Simulation summary

| Crystal | Symmetry | System | Theory | Remark | Surface energy per unit area [J/m²] |
|---|---|---|---|---|---|
| RbK2I2 | P4/nmm | (112) surface | r2SCAN+rVV10 | - | 0.16 |
| hexagonal Fe3Si2Y | P6/mmm, no. 191 | (21-32) surface | r²SCAN | - | 2.04 |
| chalcopyrite As2BeSi | - | (100) surface | r²SCAN | - | 1.11 |
| tetragonal ordered Hf0.5Zr0.5O2 | P-4m2, no. 115 | (001) surface | r²SCAN | - | 1.44 |
| tetragonal I4Si | I-42m, no. 121 | (101) surface | r²SCAN | - | 0.03 |
| tetragonal CsFeTe2 | I-4m2, no. 119 | (103) surface | r2SCAN+rVV10 | perhaps lowered by a distortion | 0.52 |
| monoclinic O2Sb | Cc, no. 9 | (100) surface | r²SCAN | may be polar | 0.28 |
| tetragonal Al5Mn2 | P4/mbm, no. 127 | (110) surface | r²SCAN | - | 1.41 |
| NbSbS3 | Pnma | (103) surface | r2SCAN+rVV10 | - | 0.41 |
| orthorhombic CuNiSi2V2 | Pmn21, no. 31 | (012) surface | r²SCAN | - | 2.35 |
| tetragonal O6Rh2Ru | P42/mnm, no. 136 | (210) surface | r²SCAN | - | 1.69 |
| monoclinic BaSb2Te4 | P21/c, no. 14 | (010) surface | r²SCAN | perhaps lowered by a distortion | 0.27 |
| orthorhombic Ca2S4Sn | Pbam, no. 55 | (010) surface | r2SCAN+rVV10 | - | 0.72 |
| cubic BN | - | (331) surface | r²SCAN | may be polar | 4.00 |
| tetragonal CaNi4Si4 | I4/m, no. 87 | (100) surface, no spin | r²SCAN | perhaps lowered by a distortion | 1.28 |
| tetragonal NaPSr | P4/nmm, no. 129 | (211) surface | r2SCAN+rVV10 | - | 0.73 |